DFT results

formula	symmetry	functional	refractive index at 589 nm (along b)	refractive index at 589 nm (at 22° from c)	refractive index at 589 nm (at 43° from a)
monoclinic Sr8PtSi2O14	#5	r²SCAN shifted to the HSE06 gap	1.84	1.88	1.89